Computed values

| formula | symmetry | case | theory | remark | result |
|---|---|---|---|---|---|
| Mn2PAs | Pmn21 | (100) surface, 9.7 Å film | DFT (PBEsol) | - | magnetization M 0.98 μ_B/atom |
| cadmium osmium fluoride (CdOsF₆) | R-3 | - | DFT (PBEsol) | - | electronic DOS in a window of about ±0.4 eV centered on the Fermi energy 0.494 states/eV per atom; spin polarization near EF -99.31 % |
| PbSnTeS | Pmmm | - | HSE06 hybrid DFT | doubtful: it includes the strain energy of another functional's geometry | alloy formation enthalpy from the P4/mmm parent compounds PbSnS₂ and PbSnTe₂ 75.48 meV per atom |
| KClF₂(11-20) | R-3m | t_film = 8.6 Å | HSEsol | - | E_vac − E_VBM 7.59 eV |
| Ba3Hg10In | C2/m | neutral In-on-Hg antisite (11-fold site), 28-atom cell | r2SCAN meta-GGA | - | average nearest-neighbor outward relaxation at the defect site -0.007 Å; maximum atomic displacement in the host lattice 0.095 Å |
| intermetallic MgV₂Ir₃ | P4/mmm | - | BLYP | doubtful: it includes the strain energy of another functional's geometry | formation enthalpy -0.54 eV per atom |
| BaSrCaPbSe₄ | P2/m | - | DFT (PBEsol) | - | bulk modulus B0 47 GPa |
| intermetallic Ti₈Pd₂CoCu | C2/m | - | MACE-MPA-0 (machine-learned potential) | - | atomic volume 15.5 Å^3/atom |